Calculated properties

1. MgZn3SeTe3 in Cm: BEEF-vdW conduction-band effective mass 0.13 m₀
2. Sc8Te3Se in Amm2: PET-OMat-S (machine-learned potential) E_f -0.80 eV per atom
3. Co3Pd3HfGe4 in Pm: r2SCAN mean interatomic distance between cobalt and its 11 nearest neighbouring atoms 2.671 Å, mean interatomic distance between palladium and its 11 nearest neighbouring atoms 2.718 Å
4. K2MgCoH6 in P-3: optB88-vdW electronic density of states near the Fermi level (within about 0.4 eV) 0.287 states/eV per atom